Computed values

Task: estimate the r2SCAN result for LiCd2In5As4Te4 [No. 113].
Answer: cell volume per atom 31.1 Å³/atom

Q: What does r2SCAN give for a (010)-oriented surface of Zr3TeO8 [No. 29]?
A: The ionization potential is 6.20 eV.

Task: estimate the PBEsol result for Y10HfN12 [No. 107].
Answer: calculated E_g 0.00 eV

Task: estimate the r2SCAN+D4 result for 1T-vanadium disulfide [No. 164].
Answer: G-modulus 30 GPa and E 72 GPa

Task: estimate the HSE06 result for InGaO3 [No. 33].
Answer: HSE06 Fermi surface complexity factor for electrons 1, minimum eigenvalue of the electron effective mass tensor at the HSE06 level 0.24 m_0, m_e* (HSE06, heaviest direction) 0.25 m_0, smallest HSE06-calculated vertical energy difference between the electron band and the next band near the CB edge 2.47 eV, assured n-type complexity factor calculated with the HSE06 hybrid functional 1 and assured m*_DOS,e (HSE06) 0.24 m_0

Task: estimate the r2SCAN result for the (30-1) surface of Cu2GaS3 [Cc].
Answer: r2SCAN-calculated energy of nondissociative adsorption of H2O -0.98 eV

Task: estimate the HSE06 result for KPbF3 [No. 62].
Answer: calculated minimum direct band gap 4.66 eV, ρ 5.04 g/cm³ and energy relative to competing phases 22 meV atom⁻¹

Q: What does r2SCAN+rVV10 give for CdInAsTe [No. 26]?
A: The calculated E_g is 0.23 eV.